Simulation summary

Mg5PdIn2 in I4/mmm, tetragonal by r²SCAN -> volume per atom 20.1 A^3/atom
Y5LiIn4 in P4/mmm, tetragonal, ε_[100] = +0.8%, uniaxial by r²SCAN -> volume per atom 26.3 A^3/atom
ZrHf3Se8 in R-3m by rev-vdW-DF2 -> volume per atom 25.7 A^3/atom
Nb2Co3Ir in R-3m by PET-OMat-S (machine-learned potential) -> volume per atom 13.6 A^3/atom
Ta8Si in I4/mmm, tetragonal by MS-B86bl -> volume per atom 17.3 A^3/atom
Cu4TiPbS4Se2 in Cm, monoclinic by r²SCAN -> volume per atom 20.8 A^3/atom
CuNCO in P21/m, monoclinic, +0.75% (001) biaxial strain by rev-vdW-DF2 (remark: doubtful: it relaxed to a cell whose proportions differ from the given one's by over 8%) -> volume per atom 13.8 A^3/atom
Ta4ZnTlC2 in P-6m2, hexagonal by r²SCAN -> volume per atom 15.1 A^3/atom